DFT results

Formula; Method; Remark; Result
the gas-phase reaction SbH2(OSiMe3) → SbH2 + OSiMe3; CCSD(T)//PBE0-D3(BJ); not checked against measurements; bond dissociation enthalpy at 298 K 339.2 kJ/mol
gas-phase reaction SiCp(NMe2)3 → Si(NMe2)3 + Cp; PBE0-D3(BJ); not checked against measurements; "bond dissociation enthalpy at 298 K 303.7 kJ/mol; reaction entropy at 298 K and 1 bar 225 J/(mol K)"